Hf5Cr (space group Cmmm), on the lattice of Ti5Cr | PBEsol | density of states within about 0.2 eV of the Fermi energy 1.078 states/eV per atom
YCuO3 (space group R-3c) | PBEsol+U | density of states within about 0.2 eV of the Fermi energy 0.251 states/eV per atom
A15 SnV3, -3.6% [111] uniaxial strain, lateral dimensions fixed | r2SCAN | density of states within about 0.2 eV of the Fermi energy 1.337 states/eV per atom | E_strained − E_unstrained 12.81 meV atom⁻¹ | axial stress under uniaxial loading (tensile positive) -7.762 GPa
gamma′-Co3Ti, under uniaxial strain of -1.5% in the [111] direction | PBEsol+SOC | density of states within about 0.2 eV of the Fermi energy 1.329 states/eV per atom | maximum local spin moment 0.195 μB | largest magnitude of the atomic orbital moment μ_L 0.013 μB
NbRu4VZn2 (space group P4/mmm), under uniaxial strain of +1% in the [110] direction | LAK | density of states within about 0.2 eV of the Fermi energy 0.535 states/eV per atom
Pd3Si5Ti (space group Imm2) | PBEsol | density of states within about 0.2 eV of the Fermi energy 0.407 states/eV per atom
In7Li (space group Fm-3m) | r²SCAN-L (remark: doubtful) | density of states within about 0.2 eV of the Fermi energy 0.425 states/eV per atom
monostrontium ruthenate (SrRuO3) (space group P6_3mc), under 15 GPa | HSEsol | density of states within about 0.2 eV of the Fermi energy 0.469 states/eV per atom
Nb5Ni2 (space group I4/mmm) | HSE06 | density of states within about 0.2 eV of the Fermi energy 0.794 states/eV per atom
Mg2Sc2Li (space group I4/mmm), +3% biaxial strain in the (100) plane, other dimensions held | WC | density of states within about 0.2 eV of the Fermi energy 1.115 states/eV per atom
BiCu3Se4 (space group P-43m), using the Cu3BiS4 cell parameters | rev-vdW-DF2 | density of states within about 0.2 eV of the Fermi energy 0.402 states/eV per atom
OsRuZr8 (space group P-1), +1.6% [001] uniaxial strain, lateral dimensions fixed | PBEsol | density of states within about 0.2 eV of the Fermi energy 1.124 states/eV per atom | E_strained − E_unstrained 3.496 meV atom⁻¹ | axial stress under uniaxial loading (tensile positive) 3.265 GPa
La3InO (space group Pm-3m), on the lattice of Gd3InO | r2SCAN | density of states within about 0.2 eV of the Fermi energy 0.530 states/eV per atom
GeSe3Ti (space group R-3) | LDA | density of states within about 0.2 eV of the Fermi energy 0.618 states/eV per atom
Au2ScSi2Y (space group P3m1), under 8 GPa | mBEEF | density of states within about 0.2 eV of the Fermi energy 0.461 states/eV per atom
AlAuSi2V4 (space group P-6m2) | AM05 | density of states within about 0.2 eV of the Fermi energy 0.817 states/eV per atom